DFT results

r²SCAN predicts that tetragonal Cu₂CaGeTe₄ (#121) (under biaxial strain of -1.6% in the (100) plane) has a volume of 30 Å³/atom.
MACE-MPA-0 (machine-learned potential) predicts that orthorhombic MnPd₂PtO₆ (#65) has a volume of 12 Å³/atom.
HSE gives monoclinic SnCSi₃ (#8) a volume of 18 Å³/atom.
rVV10 predicts that TaMo3S4Se2Te2 (P3m1) has a volume of 21 Å³/atom.